Al1 Pd2 Sb1 Zr2 [I-42d, no. 122], free carriers (electrons) by HSE06 with spin–orbit coupling → maximum S²σ/τ at 300 K 13 ×10¹⁰ W/(m K² s), maximum S²σ/τ at 600 K 32 ×10¹⁰ W/(m K² s), maximum S²σ/τ at 900 K 53 ×10¹⁰ W/(m K² s)
Bi2 La2 O12 Ti3 [Fmm2, no. 42], free carriers (electrons) by r²SCAN with spin–orbit coupling → maximum S²σ/τ at 300 K 3.6 ×10¹⁰ W/(m K² s), maximum S²σ/τ at 600 K 12 ×10¹⁰ W/(m K² s), maximum S²σ/τ at 900 K 21 ×10¹⁰ W/(m K² s)